{"formula": "orthorhombic CuF8Rh", "sg": "Imm2", "xc": "DFT-LDA", "formation energy per atom [eV/atom]": -1.46}
{"formula": "2H-gallium(III) phosphide", "xc": "GGA-PBE", "formation energy per atom [eV/atom]": -0.41, "experiment": "GaP (sphalerite, F-43m): formation enthalpy = -24.4 kcal/mol (298 K, dissociation pressure)"}
{"formula": "monoclinic ordered Ga0.2Al0.4In0.4Sb", "sg": "Cm", "xc": "PET-OMAD-S (machine-learned potential)", "formation energy per atom [eV/atom]": -0.09}
{"formula": "InAl3O6", "sg": "R3", "xc": "MACE-MPA-0 (machine-learned potential)", "formation energy per atom [eV/atom]": -2.75}
{"formula": "trigonal Hf2N6Ta3Zr", "sg": "P3m1", "xc": "GGA-PBEsol", "formation energy per atom [eV/atom]": -1.54}
{"formula": "orthorhombic ordered CoNiHf0.5Zr0.5Si2", "sg": "C222", "xc": "GGA-PBEsol", "formation energy per atom [eV/atom]": -0.84}
{"formula": "trigonal Al6As3P2Sb", "sg": "P31m", "xc": "GGA-PBEsol", "formation energy per atom [eV/atom]": -0.41}
{"formula": "orthorhombic GeIn2O7Si", "sg": "Imma", "xc": "SevenNet-0+D3(BJ) (machine-learned potential)", "formation energy per atom [eV/atom]": -2.01}